TlY(SO4)2 (space group C2/m) by DFT-r2SCAN -> electron effective mass along b 0.58 m₀, me* at 19° from [101] 0.70 m₀, me* at 15° from [10−1] 1.1 m₀
YPdBC (space group P4/nmm) by DFT-r2SCAN -> B-site Vzz -2.09 ×10²¹ V/m², B-site field-gradient asymmetry parameter 0.00, absolute value of eQV_zz/h at the boron nucleus 2.05 MHz, position of the highest-frequency peak in the boron NQR spectrum 1.03 MHz, C-site Vzz -2.55 ×10²¹ V/m², C-site field-gradient asymmetry parameter 0.00
Ba2ZrVO6 (space group I4/mmm) by r²SCAN+U -> B/G 1.61, longitudinal sound velocity vL 6.94 km/s, transverse speed of sound 4.04 km/s, vm 4.48 km/s, Debye temperature TD 560 K, minimum lattice thermal conductivity 1.5 W/mK
ZrV6Ge6 (space group P6/mmm) by DFT-r2SCAN -> real dielectric function ε1(633 nm) 4.1, imaginary permittivity ε″ at 633 nm 19
ZnAlAsSe (space group R3m) by GW (G₀W₀@r²SCAN) -> computed band gap Eg 2.76 eV
Ba2Au3InSb4 (space group P-4m2) by r²SCAN+rVV10 -> real dielectric function ε1(633 nm) 2.9, imaginary permittivity ε″ at 633 nm 15
SrCu2ZnGa (space group Imm2) by DFT-r2SCAN -> average QTAIM atomic volume of Sr 18.6 Å^3, average QTAIM atomic volume of Cu 18.1 Å^3, average QTAIM atomic volume of Zn 19.2 Å^3, average QTAIM atomic volume of Ga 19.8 Å^3
Rb2Zn3PuF12 (space group R-3m) by DFT-r2SCAN -> E above hull 60 meV/atom, cohesive energy 4.13 eV atom⁻¹, calculated density 5.23 g/cm³, formation enthalpy with spin-orbit coupling -3.037 eV atom⁻¹
Sr2Rh2Cd (space group Immm) by DFT-r2SCAN -> CIE L* 74, colour parameter a* 1, b* value 0.00, CIE 1976 a,b chroma 1
Ba3Pt4Bi4 (space group Immm) by r²SCAN+rVV10 -> elastic modulus c11 127 GPa, elastic modulus c12 42.9 GPa, elastic modulus c13 64.4 GPa, elastic modulus c22 85.7 GPa, elastic modulus c23 48.1 GPa, elastic modulus c33 118 GPa
ScZnAlSn (space group Pmmm), 119Sn Mössbauer spectrum by DFT-r2SCAN -> Sn Mössbauer isomer shift with respect to CaSnO3 or SnO2 1.82 mm/s, ΔEQ(Sn) -1.29 mm/s, Sn-site Vzz 15.5 ×10²¹ V/m², Sn-site field-gradient asymmetry parameter 0.02
Zr3GaCN (space group P-3m1) by DFT-r2SCAN -> optical absorption per unit volume of a small spherical particle in water between 400 and 700 nm 17 μm²/μm³, optical absorption per unit volume of a small spherical particle in water between 700 and 1350 nm 5.2 μm²/μm³
Hf4MoC3N2 (space group R-3m) by DFT-r2SCAN -> average QTAIM atomic volume of Hf 10.8 Å^3, average QTAIM atomic volume of Mo 11.7 Å^3, average QTAIM atomic volume of C 12.2 Å^3, average QTAIM atomic volume of N 12.6 Å^3
Sr2ScGaS5 (space group Cmc2_1) by r²SCAN shifted to the HSE06 gap -> refractive index at 589 nm for light polarized along a 2.46, n (E ∥ b, λ = 589 nm) 2.40, nc(589 nm) 2.41
CuCl (space group Fm-3m) by DFT-r2SCAN -> average QTAIM atomic volume of Cu 12.1 Å^3, average QTAIM atomic volume of Cl 20.7 Å^3
LiScP2S6 (space group P-31c) by r²SCAN+rVV10 -> volume 20.8 Å3/atom
Y6Rh2Sn (space group Immm) by DFT-r2SCAN -> computed band gap Eg 0.00 eV
Zn2In2O5 (space group R3m) by r²SCAN shifted to the HSE06 gap -> long-wavelength refractive index 1.98, high-frequency dielectric constant 3.93, index of refraction at 589 nm 2.08, static electronic birefringence 0.029, Δn(589 nm) 0.027, direct-transition absorption onset at α = 1 × 10⁴ cm⁻¹ 2.57 eV [observed: Zn2In2O5 (phase not stated): refractive index 2.4 (film, approximate value)]
LaCr(PO4)2 (space group P-3) by r²SCAN+U -> rigidity modulus 60.4 GPa, Young's modulus E 142 GPa, Poisson ratio 0.17, calculated density 4.42 g/cm³, K 66.7 GPa, universal anisotropic index 0.96
TiRhAl (space group P-62m) by DFT-r2SCAN -> CIE L* 80, colour parameter a* -6, b* value 5, CIE 1976 a,b chroma 8
LiInUBr6 (space group P-31c) by r²SCAN+U -> volume 35.2 Å3/atom
beta-Na3PS4 by DFT-r2SCAN -> elastic modulus c11 51.3 GPa, elastic modulus c12 14.5 GPa, elastic modulus c44 1.3 GPa
SrYPd2Ga2 (space group P-3m1) by DFT-r2SCAN (remark: metallic, and in good metals electrons carry most of the heat) -> B/G 3.17, longitudinal sound velocity vL 3.89 km/s, transverse speed of sound 1.83 km/s, vm 2.06 km/s, Debye temperature TD 218 K, minimum lattice thermal conductivity 0.53 W/mK
Ba6Co5O15 (space group P1) by r²SCAN+U -> formation energy from the elements -2.08 eV atom⁻¹